With PBEsol+DMFT, we obtain for SrNi2Al3 (P6/mmm, hexagonal) a largest lasting moment of a d shell in the paramagnet of 0.076 μB, a largest instantaneous moment of a d shell of 0.949 μB and a mass enhancement of the quasiparticles of 1.163.

With PBEsol+DMFT, we obtain for RuGa2 (Fddd, orthorhombic) (under 3 GPa pressure) a largest lasting moment of a d shell in the paramagnet of 0.000 μB and a largest instantaneous moment of a d shell of 1.454 μB.

Calculations on W2SnMoS8 (P3m1, trigonal) with PBEsol+DMFT yield a largest lasting moment of a d shell in the paramagnet of 0.049 μB and a largest instantaneous moment of a d shell of 1.739 μB.

Calculations on VFeIrNi (P-1, triclinic) with PBEsol+DMFT yield a largest lasting moment of a d shell in the paramagnet of 1.226 μB, a largest instantaneous moment of a d shell of 2.124 μB and a mass enhancement of the quasiparticles of 2.238.

With PBEsol+DMFT, we obtain for Na2NiO2 (P-3m1, trigonal) a largest lasting moment of a d shell in the paramagnet of 1.664 μB, a largest instantaneous moment of a d shell of 1.785 μB and a mass enhancement of the quasiparticles of 3.442.

Calculations on LuCoF6 (R-3, rhombohedral) with PBEsol+DMFT yield a largest lasting moment of a d shell in the paramagnet of 3.820 μB and a largest instantaneous moment of a d shell of 3.841 μB.

Calculations on Sc3HfZr2Ni6 (C2/m) (+2% biaxial strain in the (001) plane) with PBEsol+DMFT yield a largest lasting moment of a d shell in the paramagnet of 0.071 μB, a largest instantaneous moment of a d shell of 1.038 μB and a mass enhancement of the quasiparticles of 1.157.

Calculations on MnTe (Cmc2_1, orthorhombic) (+2.4% strain along the [100] axis, no transverse cell relaxation) with PBEsol+DMFT yield a largest lasting moment of a d shell in the paramagnet of 4.770 μB and a largest instantaneous moment of a d shell of 4.794 μB.

With PBEsol+DMFT, we obtain for LaNi5Al2 (I4/mmm, tetragonal) a largest lasting moment of a d shell in the paramagnet of 0.054 μB, a largest instantaneous moment of a d shell of 1.005 μB and a mass enhancement of the quasiparticles of 1.273.

With PBEsol+DMFT, we obtain for Co5Al (Amm2, orthorhombic) a largest lasting moment of a d shell in the paramagnet of 0.676 μB, a largest instantaneous moment of a d shell of 1.566 μB and a mass enhancement of the quasiparticles of 2.097.

With PBEsol+DMFT, we obtain for SrIrPdGa2 (I-4m2) a largest lasting moment of a d shell in the paramagnet of 0.000 μB, a largest instantaneous moment of a d shell of 0.722 μB and a mass enhancement of the quasiparticles of 1.003.

Calculations on AgIn2NiBiSb (C2, monoclinic) (under 4 GPa pressure) with PBEsol+DMFT yield a largest lasting moment of a d shell in the paramagnet of 0.045 μB, a largest instantaneous moment of a d shell of 0.957 μB and a mass enhancement of the quasiparticles of 1.116.

With PBEsol+DMFT, we obtain for MnSn (P2_13, cubic) a largest lasting moment of a d shell in the paramagnet of 3.324 μB and a largest instantaneous moment of a d shell of 3.508 μB.

With PBEsol+DMFT, we obtain for PdMn8 (I4/mmm, tetragonal) (fixed PdNi8 cell) a largest lasting moment of a d shell in the paramagnet of 0.738 μB, a largest instantaneous moment of a d shell of 2.215 μB and a mass enhancement of the quasiparticles of 1.814.

Calculations on Cs2CrF5 (P4/mmm, tetragonal) with PBEsol+DMFT yield a largest lasting moment of a d shell in the paramagnet of 2.926 μB and a largest instantaneous moment of a d shell of 3.009 μB.

Calculations on Mg2NbO3 (Immm, orthorhombic) (fixed Mg2VO3 cell) with PBEsol+DMFT yield a largest lasting moment of a d shell in the paramagnet of 0.903 μB, a largest instantaneous moment of a d shell of 1.791 μB and a mass enhancement of the quasiparticles of 2.322.

With PBEsol+DMFT, we obtain for Sr2K2NiO2S2 (I4/mmm) a largest lasting moment of a d shell in the paramagnet of 1.874 μB and a largest instantaneous moment of a d shell of 1.909 μB.

Calculations on MnPdNi4 (F-43m, cubic) with PBEsol+DMFT yield a largest lasting moment of a d shell in the paramagnet of 3.812 μB and a largest instantaneous moment of a d shell of 3.922 μB.

With PBEsol+DMFT, we obtain for RuB (P-6m2, hexagonal) (-1% (10-10) biaxial strain) a largest lasting moment of a d shell in the paramagnet of 0.074 μB, a largest instantaneous moment of a d shell of 1.505 μB and a mass enhancement of the quasiparticles of 1.126.

With PBEsol+DMFT, we obtain for CoPt5Ni2 (I4/mmm, tetragonal) a largest lasting moment of a d shell in the paramagnet of 1.879 μB and a largest instantaneous moment of a d shell of 2.045 μB.

With PBEsol+DMFT, we obtain for NiSn (P63/mmc) (on the lattice of PtSn) a largest lasting moment of a d shell in the paramagnet of 0.094 μB, a largest instantaneous moment of a d shell of 0.996 μB and a mass enhancement of the quasiparticles of 1.387.

Calculations on BaSrTiNbO6 (F-43m, cubic) with PBEsol+DMFT yield a largest lasting moment of a d shell in the paramagnet of 0.142 μB, a largest instantaneous moment of a d shell of 1.430 μB and a mass enhancement of the quasiparticles of 1.238.

With PBEsol+DMFT, we obtain for MoPt2 (Immm, orthorhombic) (-1% [010] uniaxial strain) a largest lasting moment of a d shell in the paramagnet of 0.124 μB, a largest instantaneous moment of a d shell of 1.786 μB and a mass enhancement of the quasiparticles of 1.080.

Calculations on VRh3 (Pm-3m, cubic) (+0.75% [111] uniaxial strain) with PBEsol+DMFT yield a largest lasting moment of a d shell in the paramagnet of 0.140 μB, a largest instantaneous moment of a d shell of 1.861 μB and a mass enhancement of the quasiparticles of 1.204.